Calculated properties

[transition-state theory on HSE06-D3(BJ)//r2SCAN+rVV10] methylated amorphous SiO2 with 2.8 Si-CH3/nm² and 1.4 OH/nm² (model of SiOCH), reaction Ru(chd)(CO)3 → Ru(chd)(CO)2* + CO (Ru(chd)(CO)3 = tricarbonyl(1,3-cyclohexadiene)ruthenium) at a full inhibitor layer of acetic acid (bound by AcOH + OH* → C2H3O2* + H2O; 0.7 per nm²), surface cell area 1.45 nm², p = 10 Pa (remark: not checked against measurements; an unconfirmed saddle; one patch of a glass that a learned potential made; the slab may have a lower form; with estimated vibrations): Arrhenius activation energy of the reaction from the adsorbed state (250 °C) = 1.58 eV, log10 of the rate constant of the reaction from the adsorbed state in s⁻¹ (250 °C) = -1.4, log10 of the reverse rate constant in s⁻¹ (250 °C) = 10.6, log10 of the reaction probability per collision (250 °C) = -14.2